First-principles data

DFT (PBEsol) run on Sb4SnGe7 (P2) (remark: doubtful: the cell and its end members may not have kept one structure) finished: enthalpy of mixing ΔH_mix from the P2 end members SbSn2 and SbGe2 = 3.593 meV atom⁻¹